the IrAl/Al₀.₆₇Sc₀.₃₃N/IrAl stack in short circuit ((0001)-oriented wurtzite film, Al-terminated (001) electrodes) (8 cation planes thick, ordered alloy with zigzag chains of the rarer cation, CsCl-type IrAl strained to fit the film, abrupt single-domain model) was studied in r2SCAN+rVV10 (remark: not checked against measurements; the electrode is strained by up to 5.7%), where its through-thickness electric field in the film (positive along P, negative against it) equals 7.1 MV/cm.

MoI on O-precovered Mo(110) (8.0 O/nm²) (1.12 nm² cell) was studied in rev-vdW-DF2 (remark: the layer rearranges into a higher form than its reference, and a lower one may exist), where its q_Bader(ads) equals 0.22 e, its ΔΦ (after minus before adsorption) equals -0.31 eV and its ω_max of the adsorbate (harmonic) equals 253 1/cm.

Within ωB97M-V//ωB97X-D3(BJ), gaseous VOBr2 (name: dibromooxovanadium) is found to have a V 3d contribution to the hole orbital after ionisation without geometry relaxation of 78 %, a Br 4p contribution to the hole orbital after ionisation without geometry relaxation of 9 %, a V 4s contribution to the hole orbital after ionisation without geometry relaxation of 8 % and a hole-orbital RMS radius (vertical ionisation) of 1.2 Å.

Ba at the Ge position (Ba_Ge) in zinc-blende Ge₀.₅Si₀.₅ was studied in DD-RSH-CAM (remark: a further charge may be stable; a charge may not be stable), where its lowest charge state that is stable equals -2 e.